amorphous InGaZnO$_4$, H atom (of a hydroxyl; nearest O at 1.003 and 1.57 Å; its O has Ga at 1.89 Å (which has 4 O), Ga at 1.92 Å (4 O)) at interstitial H (charge -1; as a hydroxyl; nearest metals Ga at 2.3 Å, In at 2.4 Å, Ga at 2.4 Å, Ga at 2.6 Å and In at 3.0 Å)
functional: LAK on r2SCAN geometries
remark: such values missed their lab check, which had only other elements; a learned potential made the glass; metals trap two of the electrons, and in HSE06 such forms are almost never as stable as charge +1; includes a lasting rearrangement of the glass
quadrupole coupling C_Q of ²H: 0.175 MHz
field-gradient asymmetry η: 0.11